crystal & theory & longest N–H bond in the adsorbed species [Å] \\
\hline
Ta(NH$_{2}$)(HF)F_ad on N-term. ε-TaN(10$\bar{1}$1) & rev-vdW-DF2 & 1.03 \\
Ti(NH$_{3}$)Br$_{3}$ adsorbed on the N/Ti-terminated TiN(100) surface & rev-vdW-DF2 & 1.04 \\